{"compound": "2H-SnS2", "space_group": "P-3m1", "system": "2D slab, 4 monolayers", "method": "PBE+D3(BJ)", "⟨dNN⟩ [Å]": 2.585, "separation of the outermost nuclei along the surface normal [Å]": 20.42, "mean interlayer spacing ⟨d⟩ [Å]": 5.817}
{"compound": "ThCl4", "space_group": "I41/amd", "system": "(110) surface, 9.0 Å film", "method": "DFT (PBEsol)", "ionisation energy [eV]": 8.16}
{"compound": "Hf3Sn3S6TeSe5", "space_group": "P31m", "method": "DFT (PBE)", "conduction-band effective mass [mₑ]": 0.52}
{"compound": "AlYF6", "space_group": "P4/mmm", "method": "HSE06@PBE", "theoretical VBM–CBM gap [eV]": 8.70}
{"compound": "MgGeP2", "space_group": "Pna2_1", "method": "HSE06 hybrid DFT", "theoretical maximum gap around the Fermi energy [eV]": 2.158, "theoretical E_gap (HOMO-LUMO) [eV]": 2.158, "expt.": "MgGeP2 (sphalerite, F-43m): band gap 2.0 eV"}
{"compound": "Mg3Al4", "space_group": "C2/m", "system": "Zn substituting for Al (next to 6 Al and 6 Mg), 5% Zn", "method": "DFT-LDA", "remark": "doubtful: the cells may differ in a second way, such as a distortion that only some of them made, so their differences needn't come from the stated change", "a-axis length [Å]": 10.33, "b lattice parameter [Å]": 2.980, "length of lattice vector c [Å]": 8.352, "mean dopant-site bond length (CN = 12) [Å]": 2.933, "relative change in mean atomic volume [%]": 1.310}
{"compound": "Zn2SrSb2(11-20) slab", "space_group": "P-3m1", "system": "thickness t = 4.5 Å", "method": "DFT (PBEsol)", "E_vac − E_CBM [eV]": 3.07}
{"compound": "Ga2NbSc", "system": "(110)-oriented film, thickness ~8 Å, Ti replacing the outermost Nb atoms", "method": "optB88-vdW", "near-Fermi-level density of states (DOS, window half-width ≈ 0.2 eV) [states/eV per atom]": 0.948}